DFT results

[PBEsol] tetragonal ScMn2AlC (P4/mmm), ferromagnetic configuration: density of states within about 0.4 eV of the Fermi level = 0.741 states/eV per atom, spin polarisation near the Fermi level = -13.19 %, shear modulus (Hill average) = 87.27 GPa, Young's modulus (Hill average) = 222.3 GPa, elastic constant C11 = 330.7 GPa, elastic constant C12 = 172.3 GPa